Computed values

tetragonal Ni8Cd (space group I4/mmm, #139) | HISS (remark: doubtful: the cell isn't fully relaxed) | density of states within about 0.2 eV of the Fermi level: 0.240 states/eV per atom | spin polarisation near the Fermi level: -10.13 % | largest spin moment on one atom: 1.012 μB
rhombohedral Bi3Se4 (space group R-3m, #166) | SOGGA | density of states within about 0.2 eV of the Fermi level: 0.379 states/eV per atom
β-W | HSE06 | density of states within about 0.2 eV of the Fermi level: 0.169 states/eV per atom
Nb5Se4 (space group I4/m), -0.75% uniaxial strain along [100] | PBEsol | density of states within about 0.2 eV of the Fermi level: 0.544 states/eV per atom | energy relative to the unstrained cell: 0.312 meV/atom | uniaxial stress, positive in tension: -0.670 GPa
orthorhombic TaMo3Rh2Co2 (space group Fmm2, #42) | HSE06 (remark: doubtful: the k-mesh, or the interpolation on it, may be too coarse) | density of states within about 0.2 eV of the Fermi level: 0.584 states/eV per atom
tetragonal LuLiSn2 (space group P4/nmm, #129), lattice fixed to that of LuZnSn2 | MS-PBEl | density of states within about 0.2 eV of the Fermi level: 0.498 states/eV per atom
Mo6SnGa (space group P4/mmm) | HSE06 | density of states within about 0.2 eV of the Fermi level: 0.579 states/eV per atom
Y2AuMg (space group Fm-3m), -2% biaxial strain in the (111) plane | mBEEF | density of states within about 0.2 eV of the Fermi level: 0.681 states/eV per atom | mean Fermi velocity: 4.134 10⁵ m/s | energy relative to the unstrained cell: 7.874 meV/atom | mean in-plane stress, positive in tension: -2.585 GPa